DFT results

| Compound | Space group | Functional | Density [g/cm³] | Energy above competing phases [meV/atom] | Cohesive energy [eV/atom] |
|---|---|---|---|---|---|
| SnBi4S7 | P-3m1 | r²SCAN+rVV10 | 6.31 | 42 | 3.36 |